Calculated properties

Formula, Space group, Case, Method, Remark, Result
InBSb2, P-4m2, "Ge substituting for In, 1 in 8", PBE, doubtful, N(E) within ~0.4 eV of E_F 0.185 states/eV per atom
cubic caesium hexachlorogermanate, Fm-3m, "(111) slab, 5.7 Å film", LDA, -, theoretical direct band gap 2.308 eV